1. In₄NP₃ (P3m1, #156), (112̄0) facet, 4.0 Å film: PBEsol ionization potential 5.44 eV
2. Tl3SeF (P21/m), (010) surface, 8.4 Å film: PBEsol ionization potential 4.42 eV
3. Cs₂MgCl₄ (I4/mmm, #139), (001) facet, 8.4 Å film: PBEsol ionization potential 5.78 eV
4. CdAs₂ (P4₁2₁2, #92), (001) facet, 5.1 Å film: PBEsol ionization potential 4.73 eV